Calculated properties

a-InGaZnO₄ at a low density of 4.75 g/cm³, O atom (bonded to 2 In and 1 Zn; 3.63 Å from the defect) at interstitial H (charge +1; as a hydroxyl; nearest metals Ga at 2.4 Å, Zn at 2.6 Å, In at 2.7 Å, Ga at 3.2 Å and Zn at 3.3 Å) / DFT (r2SCAN) (remark: not checked against measurements; a learned potential made the glass; includes a lasting rearrangement of the glass; without the cell's charged background, about 0.2 eV higher per unit of positive charge; with the core hole its sign may differ) / initial-state contribution to the O 1s binding energy shift from the average over O atoms in the defect-free film: -0.62 eV / ΔEB(O 1s, initial state) with respect to the same site in the defect-free cell: -0.28 eV
amorphous In-Ga oxide (In:Ga = 3:1), O atom (of a hydroxyl; neighbours Ga at 1.95 Å (which has 6 O), In at 2.18 Å (6 O); H at 0.984 Å; 0.98 Å from the defect) at two interstitial H from a split H2 (charge 0; as one H on metal and a hydroxyl; the metals nearest to either H are In at 1.9 Å, In at 2.4 Å, Ga at 2.4 Å, In at 2.5 Å and In at 2.9 Å) / r²SCAN ΔSCF (remark: a learned potential made the glass) / EB(O 1s) − ⟨EB(O 1s, defect-free film)⟩: 1.16 eV
hydroxylated monoclinic HfO2(001), with 7.6 bridging OH per nm², C atom (in C12H29N3Ta; bonded to 3 H and C; one of 7 alike) of the adsorbed product of the step O-H* + Ta(NtBu)(NEt2)3 → O-Ta(NtBu)(NEt2)2* + HNEt2, coverage 0.95 per nm² / r²SCAN ΔSCF on r²SCAN+rVV10 geometries (remark: not checked against measurements; the product may have lower forms) / core-level C 1s binding-energy shift (relative to C bonded to 3 H and C in gaseous Ta(NtBu)(NEt2)3, C-C 1.53 Å): -0.14 eV / initial-state part of the C 1s shift (relative to C bonded to 3 H and C in gaseous Ta(NtBu)(NEt2)3, C-C 1.53 Å): 0.68 eV / final-state (screening) part of the C 1s shift (relative to C bonded to 3 H and C in gaseous Ta(NtBu)(NEt2)3, C-C 1.53 Å): -0.82 eV
Ru(0001), with a full layer of H in fcc hollows, C atom (bonded to 2 H, N and C; one of 2 alike) of intact adsorbed SiH3(NEt2), coverage 0.99 per nm² / RPBE ΔSCF on r²SCAN+rVV10 geometries (remark: not checked against measurements) / core-level C 1s binding-energy shift (relative to C bonded to 2 H, N and C in gaseous SiH3(NEt2), after adding the adsorbate-free surface's work function): -0.92 eV
the reaction Rh(C2H4)2(Cp)* + O* → Rh(cyclo[CCHCHCHCH])(C2H4)2* + OH* on Rh(211) precovered with 7.9 O per nm², 1.78 nm² cell / RPBE//rev-vdW-DF2 (remark: the layer rearranges into a higher form than its reference, and a lower one may exist; the clean surface's cell may differ in width) / coverage-induced shift of the transition-state energy from its clean-surface value, both relative to the gas phase: 2.79 eV
reaction Ni(acac)* → Ni(CH3C(O)CHC(CH2)O)* + H* on Si-terminated NiSi2(111), acac: acetylacetonate / harmonic transition-state theory on RPBE//rev-vdW-DF2 (remark: the barrier may be too low, as DFT didn't follow the whole path) / log10 of the rate constant of the forward reaction in s⁻¹ at 200 °C: 5.7 / log10 of the rate constant of the forward reaction in s⁻¹ at 300 °C: 7.0 / log10 of the rate constant of the forward reaction in s⁻¹ at 400 °C: 7.9 / 300 °C reverse rate constant per site at unit coverages, log10(k/s⁻¹): 6.6
Si–N bond cleavage by aqueous OH⁻ in the silicon nitride cluster model Si(OH)₃-NHSiH₃, extra explicit waters: 6, etchant: 1 M, mechanism: associative / r²SCAN-D4/SMD//B3LYP-D4 (remark: this method missed its lab check; in ωB97M-V/SMD it lies below a neighboring minimum, so is no barrier from that side) / ΔG(separated reactants → Si-N cleavage TS3) at 25 °C: 11.9 kJ/mol
reaction dmap* → CH3N(CH3)CH2C(CH3)O* + H* on Ni-terminated δ-Ni2Si(100) (axes b < a < c) precovered with 15.3 Si per nm², 1.05 nm² cell, dmap: 1-dimethylamino-2-propoxide / optB88-vdW//rev-vdW-DF2 (remark: the same calculation in rev-vdW-DF2 missed its lab check on clean surfaces' barriers; the surface itself rearranges; a structure isn't fully relaxed) / activation energy of the reverse reaction from the separately adsorbed products: 2.04 eV
H₂O₂ adsorbed on an Ir(111) slab already carrying 2.5 Me-amd per nm², 1.61 nm² cell, Me-amd: N,N'-dimethylacetamidinate / optB88-vdW//rev-vdW-DF2 (remark: the same calculation in rev-vdW-DF2 missed its lab check on clean surfaces) / surface binding energy of the adsorbate, Eb (negative if bound): -0.95 eV
4H-SiC, antisite C on the Si sublattice next to F at an interstitial site, Si_h site, net magnetic moment 1 μB at q = 0 and 0 μB at q = -1, not the lowest-energy form but a metastable one at q = -1 / HSE06 + one-dimensional multiphonon theory (remark: one charge is never the lowest (negative U); the pair isn't bound at some charges; from an extrapolated curve; other routes probably dominate; such values missed their lab check badly, and real capture can be far faster) / direct multiphonon hole capture cross-section at 300 K, charge state -1: 2.4e-21 cm² / direct multiphonon hole capture cross-section at 150 K, charge state -1: 2.6e-22 cm² / direct multiphonon hole capture cross-section at 450 K, charge state -1: 2.3e-20 cm² / hole trapping coefficient at 300 K via direct multiphonon emission, trap charge state -1 prior to capture: 2.2e-14 cm³/s / activation energy of the hole capture cross section near 300 K for charge state -1: 0.13 eV
A-La₂O₃, Co at the La position, charge 0, spin 2, about Cs symmetry, nucleus: O with 1 Co at 1.95 Å and 3 La at 2.35 to 2.36 Å, 1.95 Å from the atom with the most spin / r²SCAN on HSE06 geometries / quadrupolar coupling constant χ of oxygen-17: -3.14 MHz / Voronoi spin population of the atom: 0.179 electrons
monolayer of MoS2, then modified (S replaced by 2 O: 2.9 per nm²), recoil ejection of O from the surface, one trajectory with 7.327 eV imparted along the outward normal to the topmost atom, O, held to the surface by 1 O-Mo bond, 1.40 nm² surface cell at 0 K / r²SCAN molecular dynamics / sphere-integrated magnetic moment on the O after 6.16 fs: 0.71 μ_B / sphere-integrated magnetic moment on the O after 14.32 fs: 1.07 μ_B / sphere-integrated magnetic moment on the O after 25.3 fs: 1.26 μ_B / sphere-integrated magnetic moment on the O after 39.79 fs: 1.37 μ_B / sphere-integrated magnetic moment on the O after 60.45 fs: 1.47 μ_B
α-Al2O3 in R-3c, C on Al's site next to a vacancy of O, net spin 1 μB at charge -2 and 0 μB at charge -3, in a metastable form at charge -2 / DFT (r2SCAN) (remark: it has rearranged away from the named sites; the same atoms are lower as another defect; one charge is never the lowest (negative U); a lower electronic state was found; such energies were too low in their lab check) / vertical emission energy for radiative electron capture at charge state -2: 0.17 eV / vertical valence-band-to-defect transition energy, initial charge -2: 6.98 eV
the reaction SiH3CH3* → SiH2CH3* + H* on Si-terminated CoSi2(111) precovered with 0.7 iPr-dad per nm², 1.49 nm² cell, iPr-dad: 1,4-diisopropyl-1,4-diazabutadiene / harmonic transition-state theory on rev-vdW-DF2 (remark: this method missed its lab check on clean surfaces' barriers; DFT didn't follow the whole path; an earlier saddle may be higher) / log10 of the rate constant of the forward reaction in s⁻¹ at 200 °C: 11.2 / log10 of the rate constant of the forward reaction in s⁻¹ at 300 °C: 11.2 / log10 of the rate constant of the forward reaction in s⁻¹ at 400 °C: 11.2 / 300 °C reverse rate constant per site at unit coverages, log10(k/s⁻¹): 4.5
gaseous SnCl4(PH3), name: tetrachloro(phosphine)tin / PBE0-D3(BJ)//ωB97X-D3(BJ) (remark: not checked against measurements) / adiabatic electron affinity for forming the anion as weakly bound fragments: 2.49 eV / anion VDE (anion is a weakly bound complex of fragments): 3.68 eV
(0001) face of beta-Si₃N₄ with surface densities of 6.0 nm⁻² F and 6.0 nm⁻² NH, Al atom (bonded to O and 2 C, and to F of the surface) of intact adsorbed AlMe2(OiPr), coverage 0.67 × 10¹⁴ cm⁻² / PBEsol ΔSCF on r²SCAN+rVV10 geometries (remark: its lab check passed, but had no case like this; its calibration, in a metal, may not carry over; at best metastable, as a reacted form is lower) / Al 2p3/2 BE (vs. E_vac of the adsorbate-free surface, one-point calibration to experiment): 78.37 eV
OH-terminated amorphous SiO₂ (4.1 OH nm⁻²), reaction O-H* + O-In(OH)2* → (O)2In(OH)* + H2O (condensation; following O-H* + InMe3 → O-InMe2* + CH4 and then O-InMe2* + H2O → O-InMe(OH)* + CH4 and then O-InMe(OH)* + H2O → O-In(OH)2* + CH4; the grafted In is bonded to one O and one OH of the surface), simulation box cross-sectional area: 1.45 nm2 / HSE06-D3(BJ)//r²SCAN+rVV10 with a ωB97M-V cluster correction (remark: not checked against measurements; one patch of a glass that a learned potential made) / activation energy: 0.32 eV / reverse barrier from the adsorbed products: 0.24 eV / largest energy rise from any state to any later state along the reaction coordinate, including product desorption: 0.96 eV
the aqueous reaction H2O + Hf(OH)3(OHfF3) → HfF3(OH) + Hf(OH)4, undissociated molecules at 1 mol/L in pure water, no explicit solvent / PBE0-D3(BJ)/SMD//B3LYP-D4 (remark: checked against only a few measurements) / change in Gibbs energy on reaction at 25 °C: 11.7 kJ/mol
rutile TiO₂(110) after chlorination to a terminal Cl density of 2.6/nm² and a bridging Cl density of 2.6/nm², etch step *TiCl2 + *O + HF(g) + HF(g) → *TiCl2-F + *O-H + HF(g), where F is shared with Ti (HF splitting its H-F bond over TiCl2 and O, with a second HF as the proton's relay), site with one Ti initially coordinated to four O (1.83, 1.84, 1.96, 2.01 Å) and two Cl (2.47, 2.50 Å), 1.15 nm² surface cell / HSE06-D3(BJ)//r²SCAN+rVV10 (remark: not checked against measurements; a barrierless path may exist; a higher saddle may lie on the way; includes the strain of a crowded layer; sensitive to the slab's thickness; the barrier may be largely the molecule's release from another site; the saddle covers only a later part of the step) / activation energy from the adsorbed state: 1.75 eV / energy of the transition state relative to the isolated reactants: 0.05 eV
a single P adatom on Pt(111) / r²SCAN+rVV10 (remark: the program warned about an electronic state) / nearest Pt neighbor distance in the transition-state geometry of the most favorable hop: 2.20 Å / height h at the TS of the most favorable hop, above the top atom of the clean surface: 1.58 Å / Bader charge at the transition state of the lowest-barrier hop: 0.47 e / absolute Hirshfeld spin moment of the adatom at the saddle point of the easiest hop: 0.00 μ_B
La atom inserted into amorphous MgSiO₃, net charge +1, Fermi energy at midgap, cell average over ground-state sites / PBEsol on r²SCAN geometries (remark: not checked against measurements; a learned potential made the glass) / solution energy with bulk lanthanum as the reference state: -2.26 eV / solution energy referenced to the isolated La atom: -7.00 eV
wurtzite AlN in P6₃mc, Mg at the Al position next to Y at the Al position, lowest-energy configuration for each charge state / DD-r²SCAN (remark: not checked against measurements) / relaxation volume of the defect with charge 0: 16.4 Å3 / rate of change of formation energy with (001) in-plane biaxial tensile strain at charge 0: -454 meV/% / strain derivative of the defect formation energy for uniaxial stress along [100] (tensile strain positive), charge state 0, minimum over defect orientations: -165 meV/% / maximum ∂E_form/∂ε over orientations, uniaxial tension along [100] with lateral relaxation, charge state 0: -155 meV/%
gaseous Si(NH2)(NMe2)2, name: amidobis(dimethylamido)silicon / binary-encounter-Bethe (BEB) theory on G0W0 levels//ωB97X-D3(BJ) (remark: not checked against measurements) / total electron-impact ionization cross section at 8 eV: 0.258 Å² / total electron-impact ionization cross section at 10 eV: 1.00 Å² / total electron-impact ionization cross section at 12 eV: 2.12 Å² / total electron-impact ionization cross section at 15 eV: 4.40 Å² / total electron-impact ionization cross section at 20 eV: 9.57 Å² / total electron-impact ionization cross section at 30 eV: 17.0 Å²
Si₃H₈* ⟶ SiH₃SiHSiH₃* + H* on a 6.3 nm⁻² Cl-precovered, Si-terminated PtSi(011) surface (b < a < c), slab area 1.58 × 10⁻¹⁴ cm² per cell / rev-vdW-DF2 (remark: this method missed its lab check on clean surfaces' barriers; the surface itself rearranges) / transition-state energy relative to the adsorbed reactant: 0.76 eV / activation energy of the reverse reaction from the separately adsorbed products: 0.60 eV / transition-state energy relative to the gas-phase reactant: 0.39 eV